crystal, case, functional, remark, result
β-Si3N4(0001) with 6.0 NH2 and 6.0 NH per nm², "band of the N-H stretch of weakly hydrogen-bonded NH bonded to Hf and Si (one mode per cell) at the reacting site after the step N-H* + Hf(NEtMe)4 → N-Hf(NEtMe)3* + HNEtMe, 1.5 nm² cell", rev-vdW-DF2, not checked against measurements; the product may have lower forms, "infrared intensity (per cell, field normal to the surface) 5.1 km/mol"
"Si(100)-(2×1), with one OH and one H on each dimer, and every OH on the same side of the row", "C atom (in C4F5; bonded to 2 F and C; 1.1 Å above the adsorbate-free surface's top heavy atom) of reacted hexafluorobutadiene (split into C4F5 (on Si) and F (on Si)), coverage 0.85 per nm²", PBEsol ΔSCF on r2SCAN+rVV10 geometries, "not checked against measurements; other products may be lower; less sure, as electrons probably drifted into a level that the hole pulls down", core-level C 1s binding-energy shift (relative to C bonded to 2 F and C in gaseous C4F6) -2.44 eV
amorphous indium gallium zinc oxide with an atomic ratio of In:Ga:Zn = 4:1:1, "O atom (bonded to 3 In and 1 Zn at 2.01 to 2.34 Å), defect-free, quenched sample 3", LAK on r2SCAN geometries, such values missed their lab check; a learned potential made the glass, quadrupole coupling C_Q of ¹⁷O 2.56 MHz
N occupying the oxygen site in underdense a-InGaZnO₄ (ρ = 5.53 g cm⁻³), "at an O site originally bonded to Ga at 1.83 Å, Zn at 1.98 Å, In at 2.16 Å, Zn at 2.49 Å, Fermi level at the conduction band minimum, against ½N2 and ½O2", HISS, "a learned potential made the glass; not checked against measurements, and a related check on crystals missed; one site in one model", formation energy (charge +1) 6.67 eV; formation energy (charge -1) 3.80 eV